Q: What does optB88-vdW on rev-vdW-DF2 geometries give for an ordered monolayer of the sulfonic acid C8H18O3S (R-SO3H → RSO3* + H*, R = octyl, H* on a surface anion) on clean α-Al2O3(0001) surface (remark: not checked against measurements; a small difference, which magnifies errors)?
A: The reaction energy per added molecule (on going from 2.56 to 3.41 per nm², negative if favourable) is -4.1 eV and the reaction energy per added molecule (on going from 3.41 to 5.11 per nm², negative if favourable) is -2.5 eV.

Task: estimate the DFT-r2SCAN result for a defect pair of a substitutional nitrogen dopant and interstitial hydrogen in germanium (at the measured lattice, charge 0, C3v symmetry, local vibrational mode: the 3rd highest of 4).
Answer: isotope shift of the harmonic wavenumber (D in place of the defect's H) -12.7 cm-1, harmonic H/D wavenumber ratio (D in place of the defect's H) 1.031 and isotope shift of the harmonic wavenumber (¹⁵N in place of ¹⁴N at the defect's N) -12.1 cm-1